First-principles data

When PbZnS2 (P-4m2) is calculated with PET-OMAD-S (machine-learned potential) (remark: doubtful: the cell is unstable against strain in DFT), the second-order elastic constant C$_{11}$ is 64.63 GPa, the second-order elastic constant C$_{12}$ is 30.12 GPa, the second-order elastic constant C$_{13}$ is 49.50 GPa, the second-order elastic constant C$_{33}$ is 85.46 GPa and the second-order elastic constant C$_{44}$ is -41.60 GPa. When AgHF$_2$ (R-3m) (on the lattice of NaHF2) is calculated with PET-OMAD-S (machine-learned potential), the second-order elastic constant C$_{11}$ is 53.54 GPa, the second-order elastic constant C$_{12}$ is 93.39 GPa, the second-order elastic constant C$_{13}$ is 105.6 GPa, the second-order elastic constant C$_{33}$ is 117.8 GPa and the second-order elastic constant C$_{44}$ is -17.47 GPa. We ran PET-OMat-S (machine-learned potential) on RhCuTi$_2$ (P4/mmm) and found that its second-order elastic constant C$_{11}$ is 152.1 GPa, its second-order elastic constant C$_{12}$ is 160.8 GPa, its second-order elastic constant C$_{13}$ is 142.7 GPa, its second-order elastic constant C$_{33}$ is 170.6 GPa and its second-order elastic constant C$_{44}$ is 61.23 GPa. When TiAgCu$_2$ (I-4m2) is calculated with EAM (force field) (remark: doubtful: it relaxed to a cell whose proportions differ from the given one's by over 8%), the second-order elastic constant C$_{11}$ is 115.2 GPa, the second-order elastic constant C$_{12}$ is 118.7 GPa, the second-order elastic constant C$_{13}$ is 101.0 GPa, the second-order elastic constant C$_{33}$ is 148.3 GPa and the second-order elastic constant C$_{44}$ is 49.31 GPa. When bcc K is calculated with PET-OMAD-S (machine-learned potential), the second-order elastic constant C$_{11}$ is 1.28 GPa, the second-order elastic constant C$_{12}$ is 6.16 GPa and the second-order elastic constant C$_{44}$ is 3.12 GPa. In the lab, K (Im-3m) shows a C11 of 3.7 GPa (300 K), a C12 of 3.14 GPa (cubic, single crystal, 295 K) and a C44 of 1.9 GPa (300 K). We ran PBEsol on NbAu$_7$ (Im-3m) and found that its second-order elastic constant C$_{11}$ is 172.8 GPa, its second-order elastic constant C$_{12}$ is 180.8 GPa, its second-order elastic constant C$_{44}$ is 35.52 GPa and its largest normal-mode wavenumber at the simulation cell's Brillouin-zone center is 171.0 cm^-1. We ran PBEsol on CdPbSe$_2$ (P-4m2) (remark: doubtful: the cell is unstable against strain in DFT) and found that its second-order elastic constant C$_{11}$ is 51.36 GPa, its second-order elastic constant C$_{12}$ is 31.35 GPa, its second-order elastic constant C$_{13}$ is 39.74 GPa, its second-order elastic constant C$_{33}$ is 53.54 GPa and its second-order elastic constant C$_{44}$ is -16.58 GPa. When CuIr (P4/mmm) is calculated with optB86b-vdW (remark: doubtful), the second-order elastic constant C$_{11}$ is 374.4 GPa.